Calculations on the aqueous cleavage of the Si-O bond of Si(OH)2-O in the ring Si(OH)2O(Si(OH)2O) (a cluster model of strained SiO2) by HF2⁻ (3 additional explicit H₂O, etchant at 1 mol L⁻¹, associative reaction path) with ωB97M-V/SMD//B3LYP-D4 (remark: this method missed its lab check) yield a Gibbs free energy barrier at 25 °C (largest rise from the reactants or any preceding minimum) of 16.7 kJ mol⁻¹ and a per-bond log10 TST rate (rate in s⁻¹) for 1 M etchant at T = 25 °C of 9.9. With PBE0-D3(BJ)/SMD//B3LYP-D4, we obtain for the aqueous cleavage of the Si-Si bond of Si(BH3⁻)(SiH3)(OH)-SiH3 (a cluster model of silicon with boron) by water (3 further explicit waters, in pure water, an alternative to the lowest path found, direct path with no adduct) (remark: this method missed its lab check) a Gibbs free energy barrier at 25 °C (largest rise from the reactants or any preceding minimum) of 117.8 kJ mol⁻¹. Calculations on strained SiO2 etching by OH⁻(aq) (ring cluster Si(OH)2O(SiH2O), Si-O bond broken at Si(OH)2-O) (3 additional explicit H₂O, etchant at 1 mol L⁻¹, associative reaction path) with LC-ωPBE-D3(BJ)/SMD//B3LYP-D4 (remark: this method missed its lab check) yield a Gibbs free energy barrier at 25 °C (largest rise from the reactants or any preceding minimum) of 40.3 kJ mol⁻¹ and a per-bond log10 TST rate (rate in s⁻¹) for 1 M etchant at T = 25 °C of 5.7. With ωB97M-V/C-PCM//B3LYP-D4, we obtain for the H3O⁺-assisted cleavage of the Si–N bond of Si(NH2)2F-NHSiH3 (a Si3N4 model cluster) by HF in water (with 3 extra waters treated explicitly, 1 mol L⁻¹ preassembled etchant, via an associative path other than the lowest path identified) (remark: this method missed its lab check; ωB97M-V's Si-N barriers are far below those from measured etch rates) a Gibbs free energy barrier at 25 °C (largest rise from the reactants or any preceding minimum) of 33.4 kJ mol⁻¹. Calculations on HF-induced splitting of Si(GeH3)2F-GeH3 (SiGe model cluster) at its Si–Ge bond under aqueous conditions (3 additional explicit H₂O, etchant at 1 mol L⁻¹, associative reaction path) with ωB97M-V/SMD//B3LYP-D4 (remark: this method missed its lab check; ωB97M-V's barriers for Ge and SiGe are far above those from measured etch rates) yield a Gibbs free energy barrier at 25 °C (largest rise from the reactants or any preceding minimum) of 77.3 kJ mol⁻¹, a per-bond log10 TST rate (rate in s⁻¹) for 1 M etchant at T = 25 °C of -0.7 and a decimal logarithm of the second-order Eyring rate coefficient per bond in dm³ mol⁻¹ s⁻¹ at 25 °C and infinite dilution of -0.7. With ωB97M-V/SMD//B3LYP-D4, we obtain for the Si–C bond-breaking reaction of Si(CH2SiH3)(OH)2-CH2SiH3 (a cluster modeling SiC or SiCO) with F⁻ in water (3 additional explicit H₂O, etchant at 1 mol L⁻¹, associative reaction path) (remark: this method missed its lab check) a Gibbs free energy barrier at 25 °C (largest rise from the reactants or any preceding minimum) of 141.9 kJ mol⁻¹, a per-bond log10 TST rate (rate in s⁻¹) for 1 M etchant at T = 25 °C of -12.1 and a decimal logarithm of the second-order Eyring rate coefficient per bond in dm³ mol⁻¹ s⁻¹ at 25 °C and infinite dilution of -12.1. With LC-ωPBE-D3(BJ)/SMD//B3LYP-D4, we obtain for peracetic acid-mediated oxidation of the Ge–H bond of Ge(SiH3)2F-H (a molecular model of SiGe) in water (reactants plus 3 explicit H2O, etchant conc. 1 M, multistep oxidative route) (remark: this method missed its lab check; B3LYP-D4 and ωB97M-V disagree, so the saddle may be misplaced; ωB97M-V's barriers for Ge and SiGe are far above those from measured etch rates) a Gibbs free energy barrier at 25 °C (largest rise from the reactants or any preceding minimum) of 148.8 kJ mol⁻¹ and a per-bond log10 TST rate (rate in s⁻¹) for 1 M etchant at T = 25 °C of -13.3. With ωB97M-V/SMD//B3LYP-D4, we obtain for the aqueous-phase water attack that cleaves the Si-C bond of a low-k carbon-doped oxide model (the Si(CH3)2(OH)-CH3 cluster) (direct reaction in pure water with no adduct, 3 more waters included explicitly, alternative to the lowest route found) (remark: this method missed its lab check) a Gibbs free energy barrier at 25 °C (largest rise from the reactants or any preceding minimum) of 211.0 kJ mol⁻¹. Calculations on Si–H bond scission by HF2⁻(aq) in the SiGe model cluster Si(GeH3)3–H (3 additional explicit H₂O, etchant at 1 mol L⁻¹, associative reaction path) with r2SCAN-D4/SMD//B3LYP-D4 (remark: this method missed its lab check) yield a Gibbs free energy barrier at 25 °C (largest rise from the reactants or any preceding minimum) of 80.1 kJ mol⁻¹ and a per-bond log10 TST rate (rate in s⁻¹) for 1 M etchant at T = 25 °C of -1.2. Calculations on the aqueous cleavage of the Si-Si bond of Si(SiH3)(PH2)(OH)-SiH3 (a cluster model of silicon with phosphorus) by HF (3 additional explicit H₂O, etchant at 1 mol L⁻¹, associative reaction path) with DLPNO-CCSD(T)/CBS//B3LYP-D4 plus ωB97M-V/SMD solvation (remark: this method missed its lab check) yield a Gibbs free energy barrier at 25 °C (largest rise from the reactants or any preceding minimum) of 104.8 kJ mol⁻¹ and a per-bond log10 TST rate (rate in s⁻¹) for 1 M etchant at T = 25 °C of -5.6. With ωB97M-V/SMD//B3LYP-D4, we obtain for the aqueous etch step in which H2O cleaves the Si-Si bond of SiH(GeH3)2-SiH3 (cluster model of SiGe) (direct reaction in pure water with 3 more waters included explicitly, no intermediate adduct) (remark: this method missed its lab check) a Gibbs free energy barrier at 25 °C (largest rise from the reactants or any preceding minimum) of 148.3 kJ mol⁻¹ and a lg(k/s⁻¹) per bond from Eyring theory in pure H2O at 25 °C of -13.2. Calculations on the aqueous cleavage of the Si-Si bond of Si(SiH3)(SnH3)(OH)-SiH3 (a cluster model of SiGeSn) by HF2⁻ (3 further explicit waters, etchant at 1 mol/L, an alternative to the lowest path found, associative path) with ωB97M-V/C-PCM//B3LYP-D4 (remark: this method missed its lab check; rough, as a constrained structure stands in for a saddle) yield a Gibbs free energy barrier at 25 °C (largest rise from the reactants or any preceding minimum) of 90.4 kJ mol⁻¹. With ωB97M-V/C-PCM//B3LYP-D4, we obtain for the aqueous cleavage of the Si-O bond of Si(OH)2-O in the ring Si(OH)2O(SiH2O)3 (a cluster model of SiO2) by acid hydrolysis with H3O⁺ (3 additional explicit H₂O, etchant at 1 mol L⁻¹, associative reaction path) (remark: this method missed its lab check; probably too high, as the hydronium must stay beside the bond) a Gibbs free energy barrier at 25 °C (largest rise from the reactants or any preceding minimum) of 97.5 kJ mol⁻¹ and a per-bond log10 TST rate (rate in s⁻¹) for 1 M etchant at T = 25 °C of -4.3. With PBE0-D3(BJ)/SMD//B3LYP-D4, we obtain for the aqueous oxidation of the Ge-Si bond of GeH(GeH3)2-SiH3 (a cluster model of SiGe) by HO2⁻ (3 further explicit waters, etchant at 1 mol/L, multistep oxidation) (remark: this method missed its lab check; ωB97M-V's barriers for Ge and SiGe are far above those from measured etch rates) a Gibbs free energy barrier at 25 °C (largest rise from the reactants or any preceding minimum) of 50.6 kJ mol⁻¹ and a per-bond log10 TST rate (rate in s⁻¹) for 1 M etchant at T = 25 °C of 3.9. Calculations on the aqueous cleavage of the Si-N bond of Si(NH2)2-NH in the ring Si(NH2)2NH(SiH2NH) (a cluster model of silicon nitride) by F⁻ (3 additional explicit H₂O, etchant at 1 mol L⁻¹, associative reaction path) with DLPNO-CCSD(T)/CBS//B3LYP-D4 plus ωB97M-V/SMD solvation (remark: this method missed its lab check; ωB97M-V's Si-N barriers are far below those from measured etch rates) yield a Gibbs free energy barrier at 25 °C (largest rise from the reactants or any preceding minimum) of 61.9 kJ mol⁻¹ and a per-bond log10 TST rate (rate in s⁻¹) for 1 M etchant at T = 25 °C of 1.9. Calculations on the Si–N scission reaction between F⁻ and a water-solvated silicon nitride cluster (Si(OH)2F-NHSiH3) (3 additional explicit H₂O, etchant at 1 mol L⁻¹, associative reaction path) with ωB97M-V/SMD//B3LYP-D4 (remark: this method missed its lab check; ωB97M-V's Si-N barriers are far below those from measured etch rates) yield a Gibbs free energy barrier at 25 °C (largest rise from the reactants or any preceding minimum) of 59.4 kJ mol⁻¹, a per-bond log10 TST rate (rate in s⁻¹) for 1 M etchant at T = 25 °C of 2.4 and a decimal logarithm of the second-order Eyring rate coefficient per bond in dm³ mol⁻¹ s⁻¹ at 25 °C and infinite dilution of 2.6. With LC-ωPBE-D3(BJ)/SMD//B3LYP-D4, we obtain for the aqueous cleavage of the Si-O bond of Si(CH3)3-OSi(OH)3 (a cluster model of a silylated oxide or low-k film) by water (helped by H2SO4) (extra explicit H2O: 3, etchant: 1 mol/L, preassociated, pathway: direct, no adduct) (remark: this method missed its lab check) a Gibbs free energy barrier at 25 °C (largest rise from the reactants or any preceding minimum) of 88.2 kJ mol⁻¹ and a per-bond log10 TST rate (rate in s⁻¹) for 1 M preassociated etchant at T = 25 °C of -2.7. With PBE0-D3(BJ)/SMD//B3LYP-D4, we obtain for HBr-induced splitting of InCl2(H2O)-SbH2 (InSb model cluster) at its In–Sb bond under aqueous conditions (reactants plus 3 explicit H2O, preformed etchant complex conc. 1 M, incoming group attaches to the metal first) (remark: this method missed its lab check; the metal has fewer neighbors than in many solids, so may react far more easily than its film; the metal may hold too few waters; ωB97M-V's barriers on metals are below measured ones) a Gibbs free energy barrier at 25 °C (largest rise from the reactants or any preceding minimum) of 81.5 kJ mol⁻¹ and a per-bond log10 TST rate (rate in s⁻¹) for 1 M preassociated etchant at T = 25 °C of -1.5. With ωB97M-V/C-PCM//B3LYP-D4, we obtain for the aqueous cleavage of the Si-F bond of SiF3-F by H3PO4 (3 further explicit waters, etchant at 1 mol/L, an alternative to the lowest path found, associative path) (remark: this method missed its lab check) a Gibbs free energy barrier at 25 °C (largest rise from the reactants or any preceding minimum) of 69.1 kJ mol⁻¹. Calculations on the H3PO4-aided aqueous reaction of water with the SiO2 model cluster Si(OSiH3)(OH)F-OSiH3 that breaks the Si–O bond (3 additional explicit H₂O, etchant at 1 mol L⁻¹, associative reaction path) with LC-ωPBE-D3(BJ)/SMD//B3LYP-D4 (remark: this method missed its lab check) yield a Gibbs free energy barrier at 25 °C (largest rise from the reactants or any preceding minimum) of 66.0 kJ mol⁻¹ and a per-bond log10 TST rate (rate in s⁻¹) for 1 M etchant at T = 25 °C of 1.2. Calculations on the NH3-aided aqueous reaction of water with the InP model cluster In(OH)2(H2O)-PH2 that breaks the In–P bond (pathway other than the lowest located, new ligand first coordinates at the metal center, 3 additional waters treated explicitly, 1 molar etchant) with PBE0-D3(BJ)/SMD//B3LYP-D4 (remark: this method missed its lab check; the metal has fewer neighbors than in many solids, so may react far more easily than its film; the metal may hold too few waters; ωB97M-V's barriers on metals are below measured ones) yield a Gibbs free energy barrier at 25 °C (largest rise from the reactants or any preceding minimum) of 101.3 kJ mol⁻¹. Calculations on HF2⁻-induced rupture of the Si–Si bond in the model SiGe cluster SiH2(OH)-Si(SiH3)2GeH3 in water (3 additional explicit waters, etchant concentration 1 mol/L, associative mechanism, alternative to the lowest-energy path located) with LC-ωPBE-D3(BJ)/SMD//B3LYP-D4 (remark: this method missed its lab check; rough, as a constrained structure stands in for a saddle) yield a Gibbs free energy barrier at 25 °C (largest rise from the reactants or any preceding minimum) of 82.7 kJ mol⁻¹. With LC-ωPBE-D3(BJ)/SMD//B3LYP-D4, we obtain for the reaction of the silicon oxynitride model cluster Si(OSiH3)2(OH)-NHSiH3 with HF in water to break the Si–N bond (3 additional explicit H₂O, etchant at 1 mol L⁻¹, associative reaction path) (remark: this method missed its lab check; ωB97M-V's Si-N barriers are far below those from measured etch rates) a Gibbs free energy barrier at 25 °C (largest rise from the reactants or any preceding minimum) of 56.2 kJ mol⁻¹ and a per-bond log10 TST rate (rate in s⁻¹) for 1 M etchant at T = 25 °C of 3.0. Calculations on Si–O bond cleavage in Si(OSiH3)2F-OSiH3 (SiO2 cluster model) by HF with H3PO4 in aqueous solution (with 3 extra waters treated explicitly, 1 mol L⁻¹ preassembled etchant, via an associative path other than the lowest path identified) with ωB97M-V/SMD//B3LYP-D4 (remark: this method missed its lab check) yield a Gibbs free energy barrier at 25 °C (largest rise from the reactants or any preceding minimum) of 60.0 kJ mol⁻¹.